DFT results

PBE0-D3(BJ)//ωB97X-D3(BJ) gives the gas-phase dissociative ionization e⁻ + Nb(NtBu)(NEt2)2 → Nb(NEt2)2⁺ (rearranged) + NtBu + 2 e⁻ (remark: not checked against measurements) a thermochemical threshold at 0 K of 10.61 eV.
CCSD(T)//ωB97X-D3(BJ) predicts that the gas-phase dissociative ionization e⁻ + RuOI2 → RuI2 + O⁺ + 2 e⁻ (remark: not checked against measurements; a large triples correction; a ground state's spin is unsure) has a thermochemical threshold at 0 K of 18.15 eV.
B2GP-PLYP-D3(BJ)//ωB97X-D3(BJ) predicts that the gas-phase dissociative electron attachment e⁻ + Mo(CO)5(N2) → Mo(CO)5⁻ + N2 (remark: not checked against measurements) has a thermochemical threshold at 0 K of -1.02 eV.
ωB97M-V//ωB97X-D3(BJ) gives the gas-phase dissociative electron attachment e⁻ + BBr3(SMe2) → BBr3⁻ + Me2S (remark: not checked against measurements) a thermochemical threshold at 0 K of 0.03 eV.
PBE0-D3(BJ)//ωB97X-D3(BJ) gives the gas-phase dissociative ionization e⁻ + Si(O)MeCl → SiOCl⁺ + CH3 + 2 e⁻ (remark: not checked against measurements) a thermochemical threshold at 0 K of 13.00 eV.
CCSD(T)//ωB97X-D3(BJ) gives the gas-phase dissociative ionization e⁻ + SiCl3(NMe2) → SiCl2(NMe2) + Cl⁺ + 2 e⁻ (remark: not checked against measurements) a thermochemical threshold at 0 K of 17.64 eV.
PBE0-D3(BJ)//ωB97X-D3(BJ) gives the gas-phase dissociative electron attachment e⁻ + AcOEt → OAc⁻ + C2H5 (parent molecule: ethyl acetate) (remark: not checked against measurements) a thermochemical threshold at 0 K of 0.54 eV.
PBE0-D3(BJ)//ωB97X-D3(BJ) gives the gas-phase ion-pair formation e⁻ + InMe2(tBu) → InMe2⁻ + tBu⁺ + e⁻ (remark: not checked against measurements) a thermochemical threshold at 0 K of 7.60 eV.